## amorphous Ga-Zn oxide (Ga:Zn = 5:1), O atom (bonded to 2 Ga and 1 Zn; to 2 Ga and 2 Zn without the defect; 2.64 Å from the defect) at an O vacancy (charge +2; the missing O was bonded to 2 Ga and 2 Zn; nearest metals Ga at 2.2 Å, Ga at 2.4 Å, Zn at 2.5 Å, Zn at 2.8 Å and Ga at 3.4 Å)
HSE06 on r2SCAN geometries results
remark: such values missed their lab check; a learned potential made the glass; the sign means little, as η is near 1
¹⁷O quadrupolar coupling constant C_Q: 4.10 MHz

## amorphous In-Ga oxide (In:Ga = 1:5), O atom (neighbours Ga at 1.86 Å (which has 4 O), Ga at 1.90 Å (4 O), Ga at 1.92 Å (4 O); 3.82 Å from the defect) at an O vacancy (charge +2; the missing O was bonded to 1 In and 2 Ga; nearest metals In at 1.9 Å, Ga at 2.0 Å, Ga at 2.6 Å, Ga at 2.7 Å and In at 3.3 Å)
r2SCAN meta-GGA results
remark: such values missed their lab check; a learned potential made the glass; includes a lasting rearrangement of the glass
¹⁷O quadrupolar coupling constant C_Q: 5.04 MHz
η$_Q$: 0.51

## amorphous phase of In-Ga-Zn-O with 1:4:1 cation stoichiometry, O atom (bonded to 2 In and 1 Ga; 3.71 Å from the defect) at interstitial H (charge +1; as a hydroxyl; nearest metals Ga at 2.3 Å, Ga at 2.6 Å, In at 2.7 Å, Zn at 3.0 Å and Ga at 3.2 Å)
HSE06 on r2SCAN geometries results
remark: such values missed their lab check; a learned potential made the glass
¹⁷O quadrupolar coupling constant C_Q: 5.01 MHz